DFT results

1. Fe5F14 [C2]: r2SCAN+U density ρ 3.29 g cm⁻³, formation energy ΔE<sub>cp</sub> relative to the most competing phases 42 meV/atom
2. Li2BC5 [Cmcm]: DFT (PBE) formation energy -0.12 eV atom⁻¹
3. ThCH [C2/m], no spin: DFT (r2SCAN) computed E<sub>gap</sub> 0.00 eV
4. Cs<sub>4</sub>SrCl<sub>6</sub> [R-3c]: PBEsol, Reuss's bound at 300 K Reuss lower bound on the bulk modulus at T = 300 K from GGA-PBEsol 11 GPa